Computed values

We ran HSE on Fe$_{2}$Co$_{2}$PbBaF$_{12}$ (space group No. 9) and found that its largest atomic moment is 3.42 μB, its magnetisation is 0.08 T and its lead of parallel spins over the best other order is -40 meV per magnetic atom.
When InSmSrSeS$_{3}$ (space group No. 62) is calculated with HSE (remark: 4f levels left out), the computed least direct gap is 2.54 eV and the computed band gap with spin-orbit coupling is 2.35 eV.
We ran r2SCAN+rVV10 on Bi$_{31}$GdO$_{16}$Se$_{32}$ (space group No. 99) and found that its energy above competing phases is 55 meV/atom and its cohesive energy is 3.49 eV/atom.
When LiSi$_{2}$BO$_{6}$ (space group No. 5) is calculated with r²SCAN, the formation energy is -2.81 eV/atom.
We ran r²SCAN on the (210) surface of ZnSiP2 (space group Pna21) (remark: may be polar) and found that its surface energy is 0.92 J/m2.
When a (100) slab of nickel monophosphide (NiP) (space group No. 61) (slab: large) is calculated with BEEF-vdW, on RPBE's structures, the adsorption energy of H by BEEF-vdW is 0.14 eV, the adsorption energy of S by BEEF-vdW is 0.19 eV and the adsorption energy of H less that of S by BEEF-vdW is -0.06 eV.
We ran HSE on Sr$_{4}$Be$_{4}$P$_{4}$O$_{19}$H$_{3}$F (space group No. 1) and found that its magnetic moment is 0.00 μB/atom.
We ran r²SCAN on the Ti$_{3}$La$_{2}$O$_{9}$(310) surface (space group No. 197) and found that its surface energy is 0.93 J/m2.
When Nb$_{4}$S$_{9}$ (space group No. 156) is calculated with r2SCAN+rVV10, the density is 3.67 g/cm³, the cohesive energy is 5.25 eV/atom and the states at Fermi level is 0.628 per eV per atom.
When Nb$_{3}$TlO$_{8}$ (space group No. 12) is calculated with HSE, the computed least direct gap is 3.63 eV and the computed band gap with spin-orbit coupling is 3.30 eV.
When GaYCaGeTe$_{2}$ (space group No. 166) is calculated with r2SCAN+rVV10, the volume is 28.3 Å³/atom.
We ran r²SCAN on AgHf$_{2}$N (space group No. 63) and found that its density is 12.70 g/cm³, its energy above competing phases is 28 meV/atom, its cohesive energy is 6.10 eV/atom and its states at Fermi level is 0.30 per eV per atom.